First-principles data

| Compound | Symmetry | Theory | Result |
|---|---|---|---|
| LaPdH3 | Pm-3m | r2SCAN meta-GGA | cell volume per atom 11 A^3/atom |
| RbYI3 | P6_322 | r2SCAN+rVV10 | width of the transparency window above the lowest plasmon 3.21 eV; width of the hyperbolic energy window 1.13 eV; C*ab 4; lightness in CIE L*a*b* colour space 33; color coordinate a* 2; b* -3 |